Simulation summary

C5H5BF4KNO (Pbcm, #57) / r2SCAN+rVV10 / average Bader volume of K 18.7 Å³ / average Bader volume of B 1.3 Å³ / average Bader volume of C 10.1 Å³ / average Bader volume of O 20.5 Å³ / average Bader volume of N 14.7 Å³ / average Bader volume of H 4.8 Å³
HfGdF7 (P2_1, #4) / DFT-r2SCAN / average Bader volume of Gd 13.8 Å³ / average Bader volume of Hf 9.8 Å³ / average Bader volume of F 15.8 Å³
Al9Pt3Sr2 (C2/c, #15) / DFT-r2SCAN / average Bader volume of Sr 17.0 Å³ / average Bader volume of Pt 37.8 Å³ / average Bader volume of Al 11.1 Å³
Ta4K2O11 (R-3c, #167) / DFT-r2SCAN / average Bader volume of K 17.1 Å³ / average Bader volume of Ta 8.9 Å³ / average Bader volume of O 12.8 Å³
La2Ru2I (P63/mmc) / r2SCAN+rVV10 / average Bader volume of La 24.4 Å³ / average Bader volume of Ru 24.2 Å³ / average Bader volume of I 45.6 Å³
Ga2Ti5Te2 (Cmce, #64) / DFT-r2SCAN / average Bader volume of Ti 12.2 Å³ / average Bader volume of Ga 21.5 Å³ / average Bader volume of Te 30.4 Å³
C7H5N3O (P2_1/c, #14) / r2SCAN+rVV10 / average Bader volume of C 9.5 Å³ / average Bader volume of H 5.4 Å³ / average Bader volume of O 15.5 Å³ / average Bader volume of N 16.7 Å³
Pd5La3 (Cmcm, #63) / DFT-r2SCAN / average Bader volume of La 21.3 Å³ / average Bader volume of Pd 22.6 Å³
AlRhLa (P-62m, #189) / DFT-r2SCAN / average Bader volume of La 21.3 Å³ / average Bader volume of Rh 27.8 Å³ / average Bader volume of Al 13.7 Å³
AuCa8As5 (I-4, #82) / r2SCAN+rVV10 / average Bader volume of Ca 14.5 Å³ / average Bader volume of Au 38.2 Å³ / average Bader volume of As 39.9 Å³
Cu2Li2TeO6 (C2/m, #12) / r2SCAN+U / average Bader volume of Li 3.1 Å³ / average Bader volume of Cu 9.8 Å³ / average Bader volume of Te 8.5 Å³ / average Bader volume of O 13.8 Å³
Y3CoAl3 (C2/m) / DFT-r2SCAN / average Bader volume of Y 18.1 Å³ / average Bader volume of Co 26.3 Å³ / average Bader volume of Al 24.9 Å³
AlMnCoO4 (P4_122, #91) / r2SCAN+U / average Bader volume of Co 7.5 Å³ / average Bader volume of Mn 11.2 Å³ / average Bader volume of Al 3.2 Å³ / average Bader volume of O 11.7 Å³
Ba3As2S8 (R-3m) / r2SCAN+rVV10 / average Bader volume of Ba 26.9 Å³ / average Bader volume of As 13.7 Å³ / average Bader volume of S 29.2 Å³
AlLaSi2 (P-3m1, #164) / DFT-r2SCAN / average Bader volume of La 22.9 Å³ / average Bader volume of Al 8.5 Å³ / average Bader volume of Si 27.8 Å³
Sc6Si2Te3Se (C2/m, #12) / DFT-r2SCAN / average Bader volume of Sc 11.9 Å³ / average Bader volume of Si 31.7 Å³ / average Bader volume of Te 36.9 Å³ / average Bader volume of Se 30.4 Å³
In2MgSc (P4/mmm, #123) / DFT-r2SCAN / average Bader volume of Sc 13.5 Å³ / average Bader volume of Mg 7.6 Å³ / average Bader volume of In 33.0 Å³
NbSc6O12 (R-3, #148) / DFT-r2SCAN / average Bader volume of Sc 8.4 Å³ / average Bader volume of Nb 8.8 Å³ / average Bader volume of O 13.1 Å³
MnPt6In (P4/mmm) / DFT-r2SCAN / average Bader volume of Mn 9.6 Å³ / average Bader volume of Pt 17.0 Å³ / average Bader volume of In 12.7 Å³
ZnRhNb2 (P4/mmm, #123) / DFT-r2SCAN / average Bader volume of Nb 14.8 Å³ / average Bader volume of Rh 19.1 Å³ / average Bader volume of Zn 13.9 Å³
RuCoMn2 (P4/mmm, #123) / DFT-r2SCAN / average Bader volume of Mn 10.5 Å³ / average Bader volume of Co 12.7 Å³ / average Bader volume of Ru 16.6 Å³
Mg4CsAsP2 (P4/mmm, #123) / r2SCAN+rVV10 / average Bader volume of Cs 39.5 Å³ / average Bader volume of Mg 6.8 Å³ / average Bader volume of As 44.4 Å³ / average Bader volume of P 46.5 Å³
Pd5Sr6 (Immm, #71) / DFT-r2SCAN / average Bader volume of Sr 21.0 Å³ / average Bader volume of Pd 36.3 Å³
SnSrOTe (Pbcm, #57) / r2SCAN+rVV10 / average Bader volume of Sr 19.9 Å³ / average Bader volume of Sn 25.9 Å³ / average Bader volume of O 16.1 Å³ / average Bader volume of Te 48.4 Å³
AlCu11Y (C2/m, #12) / DFT-r2SCAN / average Bader volume of Y 14.6 Å³ / average Bader volume of Cu 13.6 Å³ / average Bader volume of Al 7.0 Å³
In4Mg4Sr3 (Immm, #71) / DFT-r2SCAN / average Bader volume of Sr 22.2 Å³ / average Bader volume of Mg 11.0 Å³ / average Bader volume of In 52.9 Å³
GaInZn2Rh4 (P4/mmm, #123) / DFT-r2SCAN / average Bader volume of Rh 16.6 Å³ / average Bader volume of Zn 10.7 Å³ / average Bader volume of In 13.8 Å³ / average Bader volume of Ga 11.1 Å³
Cu3Se2Cl (Cc) / DFT-r2SCAN / average Bader volume of Cu 14.4 Å³ / average Bader volume of Se 26.7 Å³ / average Bader volume of Cl 24.4 Å³
SrPdZnSn2 (P4/nmm) / DFT-r2SCAN / average Bader volume of Sr 20.0 Å³ / average Bader volume of Pd 24.7 Å³ / average Bader volume of Zn 19.7 Å³ / average Bader volume of Sn 27.0 Å³
Al8CoSc2 (P4/mmm, #123) / DFT-r2SCAN / average Bader volume of Sc 11.4 Å³ / average Bader volume of Co 30.9 Å³ / average Bader volume of Al 15.8 Å³
Yb3Ge8 (P-1, #2) / DFT-r2SCAN / average Bader volume of Yb 16.5 Å³ / average Bader volume of Ge 23.0 Å³
SnIn2Mg3 (P4/mmm, #123) / DFT-r2SCAN / average Bader volume of Mg 8.1 Å³ / average Bader volume of In 37.5 Å³ / average Bader volume of Sn 38.1 Å³